{"compound": "amorphous SiO₂ with 4.1×10¹⁴ OH/cm²", "system": "(dimethylamino)trimethylsilane adsorbed, lateral cell area: 1.45 nm²", "method": "rev-vdW-DF2//r2SCAN+rVV10", "remark": "not checked against measurements; one patch of a glass that a learned potential made; the slab has a lower form", "adsorption energy for molecular (undissociated) adsorption, negative if favourable [eV]": -1.06}
{"compound": "amorphous Al₂O₃ with 7.2×10¹⁴ OH/cm²", "system": "bis(ethylbenzene)molybdenum adsorbed on a full inhibitor layer of acetylacetone (enol) (bound by Hacac + OH* → C5H7O2* + H2O; 3.6 per nm²), lateral cell area: 1.11 nm²", "method": "rev-vdW-DF2//r2SCAN+rVV10", "remark": "not checked against measurements; crowded by its periodic images; one patch of a glass that a learned potential made; the slab has a lower form", "adsorption energy for molecular (undissociated) adsorption, negative if favourable [eV]": -0.77}
{"compound": "amorphous Si3N4 with 4.3 NH2 and 4.3 NH per nm²", "system": "MoOF4 adsorbed on a full inhibitor layer of acetic acid (bound by AcOH + NH2* → C2H3O2* + NH3; 4.3 per nm²), 1.16 nm² cell", "method": "r2SCAN+rVV10", "remark": "not checked against measurements; one patch of a glass that a learned potential made; the slab has a lower form", "adsorption energy for molecular (undissociated) adsorption, negative if favourable [eV]": -1.27}
{"compound": "Ru(0001) (clean surface)", "system": "tricarbonyl(trimethylenemethane)ruthenium adsorbed on a full inhibitor layer of C6H6 (bound by C6H6 → C6H6*; 2.5 per nm²), lateral cell area: 1.57 nm²", "method": "rev-vdW-DF2//r2SCAN+rVV10", "remark": "not checked against measurements", "adsorption energy for molecular (undissociated) adsorption, negative if favourable [eV]": -0.43}
{"compound": "W(110) (clean surface)", "system": "MoF6 adsorbed on a full inhibitor layer of acetic acid (bound by AcOH → C2H3O2* + ½ H2; 7.4 per nm²), less one molecule per cell,, lateral cell area: 1.48 nm²", "method": "optB88-vdW//r2SCAN+rVV10", "remark": "not checked against measurements; the adsorbed precursor is ionized, so this holds only at about one per cell", "adsorption energy for molecular (undissociated) adsorption, negative if favourable [eV]": -1.81}
{"compound": "clean TiN (100) facet", "system": "tetrakis(dimethylamido)hafnium adsorbed on a full inhibitor layer of 3-hexyne (bound by hexyne → C6H9* + ½ H2; 2.8 per nm²), less one molecule per cell,, lateral cell area: 1.78 nm²", "method": "r2SCAN+rVV10", "remark": "not checked against measurements; its electronic state is in doubt", "adsorption energy for molecular (undissociated) adsorption, negative if favourable [eV]": -1.05}
{"compound": "Mo(110) (clean surface)", "system": "dicarbonyl(methylcyclopentadienyl)(nitrosyl)molybdenum adsorbed on a full inhibitor layer of (dimethylamino)trimethylsilane (bound by SiMe3(NMe2) → SiC5H14N* + ½ H2; 2.0 per nm²), lateral cell area: 1.54 nm²", "method": "rev-vdW-DF2//r2SCAN+rVV10", "remark": "not checked against measurements; it binds more strongly between the inhibitors", "adsorption energy for molecular (undissociated) adsorption, negative if favourable [eV]": -0.43}
{"compound": "amorphous HfO₂ with 6.7×10¹⁴ OH/cm²", "system": "dichlorobis(cyclopentadienyl)hafnium adsorbed on a full inhibitor layer of butanethiol (bound by BuSH + OH* → C4H9S* + H2O; 3.3 per nm²), less one molecule per cell,, lateral cell area: 1.19 nm²", "method": "rev-vdW-DF2//r2SCAN+rVV10", "remark": "not checked against measurements; one patch of a glass that a learned potential made", "adsorption energy for molecular (undissociated) adsorption, negative if favourable [eV]": -0.77}
{"compound": "Cu(111) (clean surface)", "system": "tetrakis(ethylmethylamido)hafnium adsorbed on a full inhibitor layer of acetylacetone (enol) (bound by Hacac → C5H7O2* + ½ H2; 2.7 per nm²), less one molecule per cell,, lateral cell area: 1.48 nm²", "method": "optB88-vdW//r2SCAN+rVV10", "remark": "not checked against measurements", "adsorption energy for molecular (undissociated) adsorption, negative if favourable [eV]": -1.43}